Computed values

- Si (Fd-3m) with V on 1.56% of the Si sites (7.7×10²⁰ cm⁻³), periodic array of neutral dopants, at the undoped r2SCAN lattice, no spin-orbit coupling: HSE06 on r2SCAN geometries (remark: not checked against measurements; unreliable, as the coarse k-mesh may polarize the carriers falsely; its carriers are neither clearly free nor bound) E_c(minority spin) − E_c(majority spin) -0.017 eV